Computed values

Crystal & Space group & System & Theory & Remark & Result \\
\hline
La2BiTaO7 & Cmcm & (110) surface, against: InP & band alignment (HSE06, as a correction to r²SCAN+rVV10) & about 0.9 eV less on a face of like energy; a learned potential puts a cut that couldn't be used 0.23 J/m² lower; the crystal distorts in a learned potential & barrier for electrons from InP by HSE06 at the most stable face 3.48 eV \\
Re$_{4}$OsC$_{2}$ & P6$_{3}$/mmc, #194 & - & r²SCAN & - & volume 11.9 Å³ per atom \\
Pb8Ti15TcO39N & Cm & gap: HSE06, wavelength: 589, thickness: 500 & r²SCAN with spin-orbit coupling, by independent particles and with the shift to HSE06's gap, where absorption reaches 1 per μm & - & photon energy at which absorption reaches 1 per μm with spin-orbit coupling 2.53 eV \\
OsSbSe & P21/c & - & HSE & - & calculated least direct gap 1.95 eV \\